| compound | space group | case | method | remark | result |
|---|---|---|---|---|---|
| wurtzite GaN | P6$_3$mc | Si$_{N}$ center, defect charge 0, Cs symmetry, near-C3v geometry | PBEsol at r2SCAN's lattice | - | average Si–Ga bond length over 4 bonds to the defect Si 2.236 Å |
| amorphous In-Ga-Zn oxide (In:Ga:Zn = 5:1:3) | - | O atom (neighbours Ga at 1.82 Å (which has 4 O), Zn at 1.95 Å (5 O), Zn at 2.00 Å (4 O)), defect-free, quenched sample 4, 1 eV broadening, energy scale calibrated to ZnO's measured peak | LAK with a full core hole on r2SCAN geometries | such values missed their lab check; a learned potential made the glass | O K-edge absorption onset at a cross section of 0.25 Mb 531.92 eV; intensity-weighted mean energy of the O K-edge absorption (528–548 eV) 538.57 eV; location of the 1st of 3 maxima in the O K-edge absorption cross-section 534.2 eV; O K-edge absorption peak energy (2nd of 3 peaks) 537.2 eV; oxygen K-edge NEXAFS peak position (3rd peak out of 3) 542.6 eV |
| substitutional W on the Se site of freestanding single-layer Janus WSSe (2H phase) | - | - | HSE06 | such values missed their lab check | (0/−) level relative to the valence band maximum 1.90 eV; (0/−) level's depth below the conduction band minimum 0.34 eV; defect level ε(0/-1) with respect to the vacuum level -3.92 eV |
| IrHCl2* dissociation to IrCl2* + H* at the (111) surface of iridium | - | - | harmonic transition-state theory on r2SCAN+rVV10//rev-vdW-DF2 | the same calculation in rev-vdW-DF2 missed its lab check on barriers | 200 °C forward rate constant, log10(k/s⁻¹) 9.2; 300 °C forward rate constant, log10(k/s⁻¹) 9.9; 400 °C forward rate constant, log10(k/s⁻¹) 10.4 |
| phosphosilicate glass with one P to eight Si (modelled as Si32P4O74) | - | one HF molecule, at one cell's bottleneck, in a ring of 8 Si, 1 P and 9 O atoms, centred 2.24 Å from the nearest atom of the undisturbed glass, closest contact H to O 1.51 Å, at the transition state | r2SCAN+rVV10 | the glass is a bond-switching model | total Bader charge of the molecule -0.05 e; intramolecular bond distance 0.960 Å; maximum atomic displacement of the glass 0.34 Å; glass strain energy 0.25 eV |
| an isolated pair of neutral Li and Cs atoms | - | lowest electronic state found, relative to the separate atoms | scalar-relativistic CCSD(T) | not checked against measurements | E$_{int}$ at R = 0.8 Å 100.8 eV; E$_{int}$ at R = 0.9 Å 68.82 eV; E$_{int}$ at R = 1 Å 48.59 eV; E$_{int}$ at R = 1.1 Å 34.96 eV; E$_{int}$ at R = 1.2 Å 25.31 eV; E$_{int}$ at R = 1.3 Å 18.32 eV |
| polar orthorhombic HfO$_2$ | Pca2$_1$ | K$_{i}$ center | r²SCAN | the guest may have taken a host atom's site; this charge state isn't settled | closest potassium–oxygen distance, charge state -3 2.31 Å |
| SiO$_2$(101) (α-cristobalite, single SiOH: 4.9 nm⁻²) | - | surface O atom (bonded to H and Si, and to Hf of the adsorbate; level with the adsorbate-free surface's top heavy atom) beside the adsorbed product of the step O-HfI3* + H2S → O-HfI2(SH)* + HI (earlier: HfI4 binds at O-H and loses I as HI), surface coverage 0.61 nm⁻² | r2SCAN ΔSCF on r2SCAN+rVV10 geometries | its lab check passed, but had no case like this; the product may have lower forms | O 1s core ionization energy (relative to the vacuum level of the surface with no adsorbate, calibrated using one experimental peak) 539.44 eV; O 1s binding energy shift relative to the substrate peak 1.47 eV; ΔBE_initial(O 1s) vs. substrate peak 1.49 eV; final-state (screening) contribution to the O 1s binding energy shift from the substrate line -0.02 eV |
| Si-terminated MoSi$_2$(10-11) slab (hexagonal bulk structure) with MoOCl$_2$ adsorbed | - | - | rev-vdW-DF2 | this method missed its lab check on binding energies | ΔG$_{ads}$ (harmonic approximation, 200 °C, 10 Pa) -2.82 eV; ΔG$_{ads}$ (harmonic approximation, 300 °C, 10 Pa) -2.51 eV; ΔG$_{ads}$ (harmonic approximation, 400 °C, 10 Pa) -2.21 eV |
| amorphous Al2SiO5 | - | reaction Al-O + H2O → Al-OH + H-O of one molecule with one Al-O bond, at one 1.81 Å bond picked as typical, with the attacked Al bonded to 4 O, and the leaving O to 3 Al at angles of 110° and 115° to the bond | rev-vdW-DF2 on r2SCAN+rVV10 geometries | not checked against measurements; a learned potential made the glass; other bonds change too; the search is unsure in glasses with a metal | energy of the molecular precursor state relative to the gas-phase molecule plus the empty glass -0.20 eV |
| amorphous mixed oxide of indium, gallium and zinc in the atomic proportions 1:3:6 | - | O atom (neighbours Zn at 1.91 Å (which has 3 O), Zn at 1.93 Å (4 O), Zn at 2.00 Å (4 O), Zn at 2.01 Å (3 O); 3.84 Å from the defect) at an O vacancy holding one H (charge 0; as H on metal; the missing O was bonded to 1 Ga and 3 Zn; nearest metals Zn at 1.8 Å, Ga at 1.9 Å, Zn at 2.2 Å, Zn at 2.7 Å and Zn at 3.5 Å) | LAK on r2SCAN geometries | not checked against measurements; a learned potential made the glass; it may ionize in a larger cell; this form is never the stable one in HSE06 | A$_{iso}$(¹⁷O) -94.0 MHz; oxygen-17 principal hyperfine parameter A of smallest magnitude -81.0 MHz; principal value of A(¹⁷O) with the second-largest magnitude -82.0 MHz; largest-magnitude principal value of the ¹⁷O hyperfine tensor -118 MHz |
| (2×1) Si(100) with Cl on every dimer atom, one each | - | etch step (*Si)SiCl3 + Cl(g) → *Si• + SiCl4(g) (Cl• breaking the last Si-Si back bond; once the site has reacted with 2 Cl2), 1.18 nm² surface cell | r2SCAN+rVV10 | this method missed its lab check on barriers; includes the strain of a crowded layer; its electronic state is in doubt; semilocal DFT tends to lower or remove radicals' barriers | reverse activation energy from the adsorbed products 4.87 eV |
| Si–N bond cleavage in Si(OH)$_3$-NHSiH$_3$ (silicon nitride cluster model) via acid hydrolysis with aqueous H$_3$O⁺ | - | associative pathway, 3 additional explicit waters, etchant concentration 1 mol/L | LC-ωPBE-D3(BJ)/SMD//B3LYP-D4 | this method missed its lab check; ωB97M-V's Si-N barriers are far below those from measured etch rates | Δ‡G at 25 °C (greatest increase from the reactants or any preceding local minimum) 47.5 kJ mol⁻¹; per-bond log10 TST rate (rate in s⁻¹) for 1 M etchant at T = 25 °C 4.5 |
| Ni on Se's site in free-standing monolayer 2H-MoSe2 | - | - | HSE06 | a hybrid suits the metal reservoir poorly; not checked against measurements | formation energy when neutral (from fcc Ni and solid Se) 3.09 eV |
| amorphous mixed oxide of indium, gallium and zinc in the atomic proportions 1:4:1 | - | O atom (bonded to 1 In and 2 Ga; 2.66 Å from the defect) at interstitial H (charge -1; as a hydroxyl; nearest metals Ga at 2.4 Å, In at 2.4 Å, Ga at 2.6 Å, Ga at 2.7 Å and Ga at 3.3 Å) | r²SCAN | such values missed their lab check; a learned potential made the glass; metals trap two of the electrons, and in HSE06 such forms are almost never as stable as charge +1; includes a lasting rearrangement of the glass | C_Q(¹⁷O) 6.03 MHz; electric-field-gradient (EFG) asymmetry η 0.35 |
| Cl replacing Ru at the Σ9 (221) symmetric tilt boundary about [1-10] in CsCl-type RuAl | - | A = 0.80 nm² per solute | r²SCAN | not checked against measurements | Rice-Wang change in work of separation per solute atom, solute at its most stable site on either fracture surface (negative if embrittling) -4.00 eV; areal change in separation energy caused by the solute, for the most favorable site on either fracture surface -0.80 J/m^2; FS segregation energy of the solute from a substitutional site in bulk RuAl, minimum-energy site on either fracture surface (negative = bound) -5.84 eV |
| two-atom system of uncharged C and Zn in free space | - | lowest state found, E(AB) − E(A) − E(B) | scalar-relativistic MP2 | not checked against measurements | E$_{int}$ at R = 0.125 Å 8705.5 eV; E$_{int}$ at R = 0.15 Å 6294.7 eV; E$_{int}$ at R = 0.2 Å 3566.1 eV; E$_{int}$ at R = 0.25 Å 2201.5 eV; E$_{int}$ at R = 0.3 Å 1461.0 eV; E$_{int}$ at R = 0.35 Å 1023.4 eV |
| gas-phase dissociation ZnEt2(PMe3) → ZnEt(PMe3) + C2H5 | - | - | PBE0-D3(BJ)//ωB97X-D3(BJ) | not checked against measurements | ΔE$_{diss}$(0 K) 2.70 eV |
| InGaZnO$_4$ | P2/m | V$_{O}$–V$_{Ga}$ center, ordered cations, at the O site with nearest neighbours 2 Ga + 2 Zn (d$_{avg}$ = 1.99 Å), spin moment 1 μB in the 0 charge state and 0 μB in the -1 charge state | r²SCAN | such energies were too low in their lab check | vertical emission energy for recombination of a conduction band electron with the defect in charge state 0 0.81 eV; vertical excitation energy from the defect level to the CBM, initial charge state -1 1.69 eV; classical (Franck-Condon) emission energy for radiative hole capture at charge -1 0.10 eV; vertical photoionization energy for hole emission from charge state 0 0.98 eV |
| tetragonal SrTiO$_3$ | I4/mcm | H$_{i}$–V$_{Sr}$ center, charge 0, spin 1/2, about C1 symmetry, nucleus: O with 2 Ti at 1.90 to 2.06 Å and 2 Sr at 2.56 to 2.72 Å, 2.66 Å from the atom with the most spin | r2SCAN on HSE06 geometries | this charge is never the stable one; some of the distortion may be the host's own | ¹⁷O quadrupole coupling constant -1.78 MHz; spin density integrated over the atom's Voronoi cell 0.083 electrons |
| gas-phase reaction Ge(iPr)Cl3 → GeCl3 + iPr | - | - | ωB97M(2)//PBE0-D3(BJ) | - | BDE at 298 K 322.2 kJ mol⁻¹ |
| S-adsorbed Cu(110) (θ = 5.6 S/nm², initially adsorbate-free surface) | - | 0.72 nm² surface cell | r2SCAN+rVV10 | from a provisional projection | mean ICOHP per S-Cu bond, added S with 5 Cu neighbors -1.57 eV; ICOBI_avg (S–Cu) for added S with 5 S–Cu bonds 0.24 |
| Si–Si backbond rupture by F⁻ in an aqueous medium at a Si(100) site modeled as Si(OH)F-Si on an edge of a Si10 cage with H termination | - | associative pathway, 3 additional explicit waters, etchant concentration 1 mol/L | r2SCAN-D4/SMD//B3LYP-D4 | this method missed its lab check | Δ‡G at 25 °C (greatest increase from the reactants or any preceding local minimum) 19.6 kJ mol⁻¹; per-bond log10 TST rate (rate in s⁻¹) for 1 M etchant at T = 25 °C 9.4 |
| a-InZnO (In:Zn = 1:2) | - | O atom (bonded to 4 Zn; 2.78 Å from the defect) at an O vacancy holding two H (charge 0; as two H on metals; the missing O was bonded to 2 In and 2 Zn; nearest metals Zn at 1.9 Å, In at 2.1 Å, In at 2.2 Å, Zn at 3.0 Å and Zn at 3.3 Å) | HSE06 on r2SCAN geometries | such values missed their lab check; a learned potential made the glass; the sign means little, as η is near 1 | C_Q(¹⁷O) 1.30 MHz |
| thermal ALD of TaSi$_2$ on Si-terminated TaSi$_2$(10-12) using Ta(CH$_3$)$_3$Cl$_2$ and then SiH$_4$ | - | doses: 10 Pa for 2 s then 100 Pa for 10 s, with 5 s purges | a mean-field microkinetic model on optB88-vdW//rev-vdW-DF2 (worse than guessing on published processes) | this model missed its lab check; the model has no sink for the precursor's carbon, so any that stays limits growth; saturation is unsure, as dense layers rebuild the surface; no growth of TaSi2, with solid SiC favoured; that may be false, as this functional puts deposition too far uphill | net per-cycle Si growth at 200 °C 0.00 atoms/nm²; net per-cycle Ta growth at 200 °C 0.00 atoms/nm²; net per-cycle Si growth at 300 °C 0.00 atoms/nm²; net per-cycle Ta growth at 300 °C 0.00 atoms/nm² |
| uncovered Si$_{0.75}$Ge$_{0.25}$(001) growth surface with 2×1 surface symmetry | - | reaction BH3(g) → BH2* + H* (dissociative adsorption) at the two atoms of one dimer (bare Si and bare Si), 2.41 nm² surface cell | HSE06-D3(BJ)//r2SCAN+rVV10 | r2SCAN+rVV10 missed its lab check on barriers; one random arrangement of the alloy | activation barrier from the adsorbed state 0.10 eV; E$_{TS}$ relative to separated reactants -2.03 eV; reverse barrier 0.01 eV |
| aqueous cleavage of the Si-O bond of Si(OH)2-O in the ring Si(OH)2O(Si(OH)2O) (a cluster model of strained SiO2) by HF | - | associative pathway, 3 additional explicit waters, etchant concentration 1 mol/L | LC-ωPBE-D3(BJ)/SMD//B3LYP-D4 | this method missed its lab check | free energy of the pre-reaction complex with respect to the isolated reactants at 25 °C 11.8 kJ mol⁻¹; ΔG‡(TS1) vs. separated reactants (Si–F formation + H transfer, 25 °C) 28.2 kJ mol⁻¹; relative Gibbs energy of the intermediate adduct (25 °C, separated reactants taken as zero) -17.0 kJ mol⁻¹; free energy of the product complex with respect to the isolated reactants at 25 °C -87.6 kJ mol⁻¹ |
| HfZrO$_4$ | Pc | Sr$_{Hf}$–C$_{O}$ center, polar orthorhombic phase, Hf and Zr in alternate (001) planes, charge +4, at a 3-fold site of O, C1 symmetry, local vibrational mode: the highest of 5, mainly a stretch of O-C | RPBE at r2SCAN's lattice | its lab check passed, but had no case like this; the structure changed as it relaxed | ν$_{harm}$ 1511 cm-1 |
| amorphous MgSiO3 | - | reaction Si-O + H2O → Si-OH + H-O of one molecule with one Si-O bond, at one 1.62 Å bond picked as typical, with the attacked Si bonded to 4 O, and the leaving O to 2 Si at an angle of 122° to the bond | r2SCAN+rVV10 | a learned potential made the glass; other bonds change too; the highest of 2 saddles; rough, as the saddle's unstable mode wasn't resolved; the attacked bond doesn't fully break | zero-point energy correction to the transition-state energy relative to the free gas and the empty glass 0.08 eV |
| two-atom system of uncharged Ni and In in free space | - | lowest state found, V(r)/(Z_1Z_2e²/4πε_0r) | scalar-relativistic r2SCAN | not checked against measurements | screening function φ(2.2 Å) -0.000196 |
| bare (111) face of platinum | - | reaction [C2H4O]H* + MoCl5 → [C2H4O]MoCl4* + HCl at a full inhibitor layer of ethanol (bound by EtOH → C2H5O* + ½ H2; 4.2 per nm²), 1.67 nm² supercell, gas pressure 10 Pa | transition-state theory on optB88-vdW//r2SCAN+rVV10 | not checked against measurements; the reference layer relaxed to a lower form; with estimated vibrations | lg(r$_{net}$ / s⁻¹) per site, competing pathways excluded, T = 250 °C -2.0; lg(r$_{net}$ / s⁻¹) per site, competing pathways excluded, T = 400 °C -1.9; lg(r$_{net}$ / s⁻¹) per site, competing pathways excluded, T = 550 °C -1.7 |
| silicon-terminated MnP-type NiSi(001) surface after adsorption of one nitrogen atom per cell | - | as-cut d$_{12}$ = 0.59 Å, second layer (Ni), 103 Å² surface cell | r2SCAN + Boltzmann transport | this method missed its lab check on pure metals; the bare face reconstructs in this cell | degree of diffuse electron scattering, 1 - p (0 when purely specular) 0.718; excess resistivity × film thickness per surface, thick-film limit, mean over current directions 12.70 μΩ cm nm; one surface's contribution to (ρ − ρ$_0$)d in a thick film with current along [010] 18.53 μΩ cm nm; one surface's contribution to (ρ − ρ$_0$)d in a thick film with current along [100] 6.94 μΩ cm nm; defect cross-section for diffuse scattering 30.0 Å²; added resistivity × thickness versus the clean surface, scaled to one defect per nm² 5.31 μΩ cm nm |